Simulation summary

Calculations on Ca4BiTe2Br (I4/mmm) with HSE06 yield an E_form of -1.65 eV atom⁻¹.